First-principles data

Task: estimate the HSE06 result for ZrO<sub>2</sub>:Ga,F (P21/c monoclinic) with 6.25% cation-site Ga and 3.12% anion-site F (zero external stress, random alloy modelled by one Zr<sub>30</sub>Ga<sub>2</sub>O<sub>62</sub>F<sub>2</sub> SQS).
Answer: mean static dielectric constant at fixed strain 18.8, smallest principal static relative permittivity, strain-clamped 16.0, intermediate principal value of the clamped static dielectric tensor 19.9 and largest eigenvalue of the static dielectric tensor at fixed strain 20.6

Q: What does r²SCAN on r²SCAN+rVV10 geometries give for one NO molecule in amorphous Si4O5N2 (at one cell's bottleneck, in a ring of 8 Si, 3 N and 5 O atoms, centred 1.97 Å from the nearest atom of the undisturbed glass, closest contact O to O 2.41 Å) (remark: not checked against measurements; a learned potential made the glass; the search can miss sites where the gas takes an electron or reacts; a structure isn't fully relaxed)?
A: The overall diffusion barrier along the optimal minimum-energy path (MEP) through the glass, referenced to the lowest-energy site is 0.96 eV.

Task: estimate the r²SCAN+rVV10//rev-vdW-DF2 result for the reaction tmm* → CH2CCH2* + CH2* on Cu(111) (tmm: trimethylenemethane) (remark: not checked against measurements).
Answer: ΔE<sub>r</sub> (each adsorbed species calculated separately) 1.76 eV

Task: estimate the PBE0-D3(BJ)/SMD//B3LYP-D4 with no outer waters result for the aqueous-phase ligand exchange [Fe(H<sub>2</sub>O)<sub>6</sub>]²⁺ + NO<sub>3</sub>⁻ → [Fe(NO<sub>3</sub>)(H<sub>2</sub>O)<sub>5</sub>]⁺ + H<sub>2</sub>O (ligand, in any protonation state: nitrate) (remark: the same calculation in ωB97M-V/SMD missed its lab check; the method's mean absolute error on like measurements is 8.8 log units).
Answer: log stability constant (log₁₀ K) at 25 °C 1.6

Q: What does RPBE//PBE0-D3(BJ) give for the gas-phase reaction cyclo[CH2CH2CH2CH2CH2] → cyclo[CH2CH2CH2CHCH] + H2 (remark: not checked against measurements)?
A: The ΔH_298K of reaction is 92.5 kJ mol⁻¹.

Q: What does transition-state theory on ωB97M(2)//PBE0-D3(BJ) give for the gas-phase reaction AlH2(NEtMe) → AlH3 + MeN=CHMe (remark: not checked against measurements; the saddle lies below the separated products)?
A: The log10 of the high-pressure-limit rate constant in s⁻¹ at 200 °C is -3.6, the log10 of the high-pressure-limit rate constant in s⁻¹ at 300 °C is -0.7 and the log10 of the high-pressure-limit rate constant in s⁻¹ at 400 °C is 1.4.

Q: What does RPBE//rev-vdW-DF2 give for the reaction Rh(Me-amd)(CO)2* → Rh(CH3NC(CH2)NCH3)(CO)2* + H* on Si-terminated MnP-type RhSi(011) (axes b < a < c) (Me-amd: N,N'-dimethylacetamidinate)?
A: The intrinsic activation energy of the surface step, from the adsorbed reactant is 1.45 eV and the transition-state energy referenced to the vapor-phase reactant is -0.18 eV.

Task: estimate the LAK on r²SCAN geometries result for a Zn atom (bonded to 5 O; 3.65 Å from the defect) at interstitial H (charge +1; as a hydroxyl; nearest metals Zn at 2.4 Å, Zn at 2.5 Å, Zn at 2.5 Å, Zn at 2.6 Å and Ga at 2.8 Å) in a-In–Ga–Zn–O with cation ratio In:Ga:Zn = 1:3:6 (remark: such values missed their lab check; a learned potential made the glass).
Answer: ⁶⁷Zn quadrupolar coupling constant C_Q -14.3 MHz

Task: estimate the DD-r²SCAN result for silicon-site palladium in 4H-SiC (at a hexagonal (h) Si lattice site, total spin moment 2 μB in the 0 charge state and 3 μB in the -1 charge state).
Answer: charge-state transition level (−1/0) referenced to the VBM 1.61 eV and charge-state transition level (−1/0) under the CBM 1.89 eV

Q: What does r2SCAN give for an O atom (bonded to 3 In and 1 Zn; to 2 In and 1 Zn without the defect; 3.92 Å from the defect) at an O vacancy holding one H (charge -1; as H on metal; the missing O was bonded to 3 In and 1 Ga; nearest metals Ga at 1.9 Å, In at 2.6 Å, In at 2.7 Å, In at 3.1 Å and Ga at 3.2 Å) in low-density amorphous InGaZnO<sub>4</sub> (5.53 g/cm³) (remark: such values missed their lab check; a learned potential made the glass; metals trap two of the electrons, and in HSE06 such forms are almost never as stable as charge +1; includes a lasting rearrangement of the glass; the sign means little, as η is near 1)?
A: The ¹⁷O QCC (C_Q) is -2.50 MHz and the electric-field-gradient (EFG) asymmetry η is 0.94.

Task: estimate the r²SCAN on r²SCAN+rVV10 geometries result for a C atom (bonded to 3 H and Si; C-Si 1.88 Å) of intact adsorbed SiMe2(NMe2)2 on amorphous Al<sub>2</sub>O<sub>3</sub> surface with OH at an areal density of 7.2 nm⁻² (surface coverage 0.90 nm⁻²) (remark: one small patch, and a learned potential made the glass; the surface is metastable, as it has a lower form).
Answer: Bader effective charge of carbon in the ground state -0.71 e, Q<sub>Bader</sub> of C (final state, incl. core-hole charge) -1.37 e and adsorbate's uptake of Bader electrons in response to core ionisation (overstates the charge transfer) 0.09

Task: estimate the r²SCAN+rVV10 result for the etch step *MoBr2 + *Br → MoBr3(g) (the Mo is an adatom, and takes Br from the terrace) on Mo(110) bearing 3.6 terrace Br per nm² (1.12 nm² surface cell) (remark: other bonds change too; the open-shell product is less sure).
Answer: zero-point energy correction to the reaction energy, products separated -0.03 eV

Q: What does RPBE on rescaled r²SCAN geometries give for decohesion between adjacent (100) planes in TaN [Fm-3m, cubic] (both surfaces Ta–N terminated, initial interplanar distance 2.20 Å at the cleavage plane) (remark: not checked against measurements; may be of another magnetic state; in r2SCAN the structure is unstable, or nearly so, even before it's strained)?
A: The unrelaxed cleavage energy (total for both faces) is 2.93 J/m2 and the rigid-block cohesive strength estimated at the separation of maximum traction in r2SCAN is 31.5 GPa.

Task: estimate the ωB97M-V//ωB97X-D3(BJ) result for gaseous Si(CH2tBu)Cl3 (name: trichloro(neopentyl)silane).
Answer: C 2p AO contribution to the ionized MO (vertical ionization) 56 %, Cl 3p AO contribution to the ionized MO (vertical ionization) 28 %, H 1s AO contribution to the ionized MO (vertical ionization) 8 % and RMS radius of the orbital vacated by vertical ionization 2.4 Å

Task: estimate the a mean-field microkinetic model on r²SCAN+rVV10//rev-vdW-DF2 (worse than guessing on published processes) result for thermal ALD, film: TaSi<sub>2</sub>, starting surface: TaSi<sub>2</sub>(10-12), Si-terminated, pulse sequence: TaBr<sub>5</sub>, SiH<sub>2</sub>I<sub>2</sub> (doses: 10 Pa for 2 s then 100 Pa for 10 s, with 5 s purges) (remark: this model missed its lab check; some by-products' volatility is assumed; etching; that may be false, as this functional puts deposition too far uphill; the amount may depend on the film's assumed reach).
Answer: net growth per cycle (GPC) of Si at 400 °C -0.34 atoms/nm² and net growth per cycle (GPC) of Ta at 400 °C -0.17 atoms/nm²

Q: What does r²SCAN on r²SCAN+rVV10 geometries give for a surface O atom (bonded to 2 Zr, and to Hf of the adsorbate; 0.3 Å below the adsorbate-free surface's top heavy atom) beside the adsorbed product of the step O-H* + HfCl4 → O-HfCl3* + HCl on OH-terminated m-ZrO<sub>2</sub>(001) (7.5 bridging OH nm⁻²) (surface coverage 0.93 nm⁻²) (remark: the product may have lower forms)?
A: The Bader effective charge of oxygen in the ground state is -1.30 e and the Q<sub>Bader</sub> of O (final state, incl. core-hole charge) is -0.80 e.

Task: estimate the RPBE//rev-vdW-DF2 result for Ti(CH<sub>3</sub>C(CH<sub>2</sub>)CH<sub>3</sub>)F<sub>3</sub>* → TiF<sub>3</sub>* + CH<sub>3</sub>C(CH<sub>2</sub>)CH<sub>3</sub>* on the Al-terminated γ-TiAl(110) surface (remark: this method puts whole depositions too far uphill; may include the slab's own magnetism).
Answer: ΔE<sub>r</sub> (each adsorbed species calculated separately) 0.11 eV

Task: estimate the transition-state theory on HSE06-D3(BJ)//r²SCAN+rVV10 result for (cyclopentadienyl)tris(dimethylamido)hafnium adsorbed on a full inhibitor layer of butylphosphonic acid (bound by BuPO3H2 + OH* → PC4H10O3* + H2O; 3.3 per nm²) on amorphous HfO2 with 6.7 OH per nm² (1.19 nm² cell) (remark: not checked against measurements; one patch of a glass that a learned potential made; with estimated vibrations).
Answer: Arrhenius desorption activation energy of the intact molecule at 250 °C 0.78 eV, log10 of the molecular desorption rate constant in s⁻¹ at 150 °C 9.8, log10 of the molecular desorption rate constant in s⁻¹ at 250 °C 11.6 and log10 of the molecular desorption rate constant in s⁻¹ at 350 °C 12.8

Task: estimate the rev-vdW-DF2 result for iPr-amd adsorbed on Si-terminated CoSi2(111) (iPr-amd: N,N'-diisopropylacetamidinate).
Answer: sum of net atomic Bader charges over the adsorbate -0.81 e, work function shift on adsorption at 1 adsorbate per 1.49 nm² -1.29 eV and highest harmonic vibrational frequency of the adsorbate 3092 cm⁻¹

Task: estimate the r²SCAN ΔSCF on r²SCAN+rVV10 geometries result for a C atom (in C2H6InO3; bonded to 3 H and O) of the adsorbed product of the step O-InMe2* + O3 → O-InMe(OOOMe)* (earlier: InMe3 binds at O-H and loses Me as CH4) on α-cristobalite SiO<sub>2</sub>(101) surface with 4.9 single silanol groups per nm² (surface coverage 0.61 nm⁻²) (remark: its lab check passed, but had no case like this; the product may have lower forms).
Answer: C 1s binding energy (referenced to the vacuum level of the adsorbate-free surface, calibrated to one measured line) 292.07 eV

Task: estimate the rev-vdW-DF2 with HSE06 band edges result for gallium-site zinc in CuAu-ordered Ga<sub>0.5</sub>Al<sub>0.5</sub>As (chemically ordered alloy, elemental reservoirs (Δμ<sub>i</sub> = 0 for all species)) (remark: not checked against measurements).
Answer: midgap formation energy 0.30 eV and most stable charge state with the Fermi level at midgap -1 e

Q: What does ωB97X-D3(BJ) give for an intermediate in the gas-phase ligand-exchange reaction Al(CH<sub>3</sub>)<sub>3</sub> + AlI<sub>3</sub> → Al(CH<sub>3</sub>)<sub>2</sub>I + Al(CH<sub>3</sub>)I<sub>2</sub> (spin singlet, original and newly formed bonds coexisting)?
A: The length of the Al–C bond that is cleaved in the reaction is 2.17 Å, the Mayer bond order for the aluminum–carbon bond that undergoes cleavage in the reaction is 0.50, the length of the Al–I bond that is cleaved in the reaction is 2.58 Å, the Mayer bond order for the aluminum–iodine bond that undergoes cleavage in the reaction is 0.76, the aluminum–iodine distance for the bond that the reaction forms is 2.66 Å and the Mayer bond order of the Al–I bond formed in the reaction is 0.58.

Task: estimate the rev-vdW-DF2 result for atomic Pt adsorbed on Pt(111).
Answer: nearest-neighbor distance from adsorbate Pt to surface Pt 2.56 Å

Task: estimate the ωB97M-V/C-PCM//B3LYP-D4 with no outer waters and a literature proton hydration energy result for the aqueous half-reaction [MoO2F4]²⁻ + e⁻ ⇌ [MoO2F4]³⁻ (remark: the same calculation in ωB97M-V/SMD missed its lab check).
Answer: standard potential E° vs. SHE -1.30 V

Task: estimate the RPBE result for S substituting for Co at the coincidence interface of B20 CoSi(001) with Ru(0001) (1 solute per 0.96 nm², 5:15 surface unit cell match, twist angle 11.6°, Ru strain 2.5% and -1.4%) (remark: not checked against measurements; an idealized interface, with no sites tried inside the Ru; the interface was relaxed in a higher electronic state; the solute relaxes over 1 Å off that site).
Answer: ΔE<sub>seg</sub> for the lowest-energy segregation site, bulk CoSi substitutional reference (negative = attractive) -3.32 eV

Q: What does RPBE//rev-vdW-DF2 give for the reaction Rh(cod)(Cp)* + H* → Rh(cod)* + CpH* on Rh(111) (cod: 1,5-cyclooctadiene) (remark: this method puts whole depositions too far uphill)?
A: The ΔE<sub>r</sub> (each adsorbed species calculated separately) is -0.90 eV.

Q: What does HSE06-D3(BJ)//r²SCAN+rVV10 give for a neutral O atom on N's site in GaN (000-1) surface, 2×2, Ga adatoms, otherwise adsorbate-free (1.05 nm² surface cell) (remark: r2SCAN+rVV10 missed its lab check; the polar slab has an unscreened field; the reference has a trapped carrier, so it depends on that one's depth)?
A: The segregation energy from the fifth atomic layer to the top atomic layer (a threefold site) (negative if favourable) is -1.11 eV.

Q: What does transition-state theory on rev-vdW-DF2//r²SCAN+rVV10 give for the reaction [C2H6N]* + HfI4 → I* + [C2H6N]HfI3 at a full inhibitor layer of bis(dimethylamino)dimethylsilane (bound by SiMe2(NMe2)2 → SiC4H12N* + C2H6N*; 1.3 per nm²) on clean W(110) (in-plane cell area 1.48 nm², pressure of the gas 10 Pa) (remark: not checked against measurements; an unconfirmed saddle; with estimated vibrations)?
A: The log10 of the net rate per site in s⁻¹ at 150 °C, ignoring competing reactions is -5.8, the log10 of the net rate per site in s⁻¹ at 250 °C, ignoring competing reactions is -4.9 and the log10 of the net rate per site in s⁻¹ at 350 °C, ignoring competing reactions is -4.3.

Q: What does r²SCAN ΔSCF on r²SCAN+rVV10 geometries give for a C atom (bonded to 3 H and In; one of 3 alike) of intact adsorbed InMe3 on O-terminated TiN(111) (1 ML of O on the sites of the next N layer, with H on one third of the O atoms) (surface coverage 1.08 nm⁻²) (remark: not checked against measurements; an idealized termination; the hole is probably overscreened in this small cell)?
A: The C 1s binding energy shift with respect to C bound to 3 H and one In in gaseous trimethylindium after addition of the adsorbate-free substrate's work function is -1.81 eV and the final-state (screening) part of the C 1s shift (relative to C bonded to 3 H and In in gaseous InMe3, after adding the adsorbate-free surface's work function) is -1.30 eV.

Task: estimate the r²SCAN molecular dynamics result for one impact of a neutral 5 eV H atom on bare Si(100), with buckled dimers (p(2×2)) (incident along the normal, aimed at a point 0.1 Å from the highest Si atom, on a line that passes 0.10 Å from Si at the top and 1.82 Å from Si 1.4 Å below the top, slab at 0 K, depths below the host's highest atom, negative above it) (remark: one trajectory, not a mean).
Answer: projectile kinetic energy at 0.3 fs 5.13 eV, projectile kinetic energy at 2.3 fs 5.57 eV, projectile kinetic energy at 4.1 fs 7.30 eV, projectile kinetic energy at 5.8 fs 6.38 eV, projectile kinetic energy at 6.9 fs 0.12 eV and projectile kinetic energy at 8.7 fs 6.66 eV

Q: What does r2SCAN give for an In atom (bonded to 6 O at 2.09 to 2.23 Å) in amorphous In-Ga-Zn oxide (In:Ga:Zn = 4:2:3) (defect-free, quenched sample 5) (remark: such values missed their lab check, which had only other elements; a learned potential made the glass)?
A: The ¹¹⁵In quadrupole coupling C_Q (eQV_zz/h) is -175 MHz and the electric-field-gradient (EFG) asymmetry η is 0.12.

Task: estimate the rev-vdW-DF2 result for γ-Zn<sub>11</sub>Ni<sub>2</sub>.
Answer: highest phonon wavenumber, LO-TO splitting not included 235 cm⁻¹, zero-point energy 0.026 eV per atom and S<sub>vib</sub> at 298 K per mole of formula units 485.9 J/(mol K)